{"compound": "N substituting for O near the a-SiO₂/a-InGaZnO₄ interface", "system": "layer: amorphous InGaZnO₄, distance from interface 1: 1.3 Å, bonded atoms: 1 Ga + 2 In", "method": "HSE06 hybrid DFT", "remark": "one site in one model; a metastable level; the glass itself may hold the carrier; includes a wider rearrangement of the stack; an unsure charge correction; this method missed its lab check", "transition level above valence band of amorphous InGaZnO4 (+4/0) [eV]": 1.93}
{"compound": "defect complex of an oxygen vacancy and an added nitrogen atom near the a-Al₂O₃/a-InGaZnO₄ heterointerface", "system": "in the amorphous InGaZnO₄, 6.6 Å away from interface 2", "method": "HISS", "remark": "one site in one model; a metastable level in HSE06; includes a wider rearrangement of the stack; an unsure charge correction; its depth differs with its charge; the same calculation in HSE06 missed its lab check", "transition level above valence band of amorphous InGaZnO4 (+2/+1) [eV]": 2.22}